DFT results

Calculations on the initial uptake of bis(ethylcyclopentadienyl)ruthenium after the inhibitor bis(dimethylamino)dimethylsilane (100 Pa; a full layer wherever it stays) on bare Cu(111) vs. methylated a-SiO2 as a SiOCH model (2.8 nm⁻² Si-CH3, 1.4 nm⁻² OH) (under 10 Pa of precursor) with transition-state theory on r2SCAN+rVV10 (no better than guessing on published processes) (remark: this method missed its lab check on sticking probabilities; first steps on ideal surfaces, not a film's selectivity; one patch of a glass that a learned potential made; the limits are for a further step that takes 1 s or no time; the slab may have a lower form; this approach missed its lab check on selectivity; uptake on Cu(111) may be too high; uptake on SiOCH may be too high) yield a lower bound on the orders of magnitude by which uptake is faster on Cu(111) than on SiOCH at 150 °C of 25.7 and a log10(uptake rate on Cu(111) / uptake rate on SiOCH) at 150 °C, upper limit of 28.1.